{"formula": "L10 NiFe", "sg": "P4/mmm", "xc": "EAM (force field)", "remark": "without LO-TO splitting", "top optical phonon [cm⁻¹]": 297}